DFT results

Task: estimate the DFT-r2SCAN result for YGaAl2O6 [No. 146].
Answer: ΔEf -3.10 eV atom⁻¹

Task: estimate the PBE+D3(BJ) result for GaBAsSb [No. 160] (remark: doubtful: it includes the strain energy of another functional's geometry).
Answer: ΔEf 0.08 eV atom⁻¹

Q: What does DFT-PBE give for Au4Pb2AsP2Sb [No. 8]?
A: The ΔEf is 0.07 eV atom⁻¹.

Q: What does SevenNet-l3i5 (machine-learned potential) give for Sb3GaSe4Te2 [No. 8] (remark: doubtful: it includes the strain energy of another functional's geometry)?
A: The ΔEf is -0.24 eV atom⁻¹.

Q: What does PBE+D3(BJ) give for a 2D form of TiAsCl [No. 156] (thickness 1 layer)?
A: The ΔEf is -0.83 eV atom⁻¹.

Q: What does DFT-PBEsol give for FeNiB2 [Pmc21]?
A: The ΔEf is -0.40 eV atom⁻¹.

Task: estimate the PBE+D3 result for tetragonal MgH2 (remark: doubtful: it includes the strain energy of another functional's geometry).
Answer: ΔEf -0.24 eV atom⁻¹
As measured, MgH2 (P42/mnm) has a formation enthalpy of -75.31 kJ/mol.

Task: estimate the WC result for Ta4Nb2AsPC4 [No. 8].
Answer: ΔEf -0.23 eV atom⁻¹

Task: estimate the r2SCAN+D3(BJ) result for a 2D form of GaSe [No. 187] (thickness 1 layer) (remark: doubtful: it includes the strain energy of another functional's geometry).
Answer: ΔEf -0.63 eV atom⁻¹

Task: estimate the rev-vdW-DF2 result for ScAlSe3 [P3m1].
Answer: ΔEf -1.29 eV atom⁻¹

Q: What does PET-MAD-S 1.6 (machine-learned potential) give for Na3LiAgCl3Br2 [No. 44]?
A: The ΔEf is -1.71 eV atom⁻¹.

Q: What does PET-MAD-S 1.6+D3(BJ) (machine-learned potential) give for In6Ga6AsP2Sb9 [No. 1]?
A: The ΔEf is -0.23 eV atom⁻¹.

Task: estimate the PBE+D4 result for In8AlGa3P12 [P1] (remark: doubtful: it includes the strain energy of another functional's geometry).
Answer: ΔEf -0.27 eV atom⁻¹

Q: What does MACE-MPA-0 (machine-learned potential) give for Al6As2PSb3 [No. 8]?
A: The ΔEf is -0.30 eV atom⁻¹.

Q: What does WC give for TiGa3O6 [No. 146] (remark: doubtful: it includes the strain energy of another functional's geometry)?
A: The ΔEf is -2.11 eV atom⁻¹.

Task: estimate the DFT-PBEsol result for a 2D form of Ta3PtS8 (remark: doubtful: it includes the strain energy of another functional's geometry).
Answer: ΔEf -0.82 eV atom⁻¹